Computed values

Q: What does GW (G0W0 from r²SCAN) give for triclinic C<sub>11</sub>H<sub>15</sub>AgCl<sub>2</sub>N<sub>2</sub>O<sub>2</sub> (space group P1)?
A: The theoretical smallest direct gap is 2.781 eV.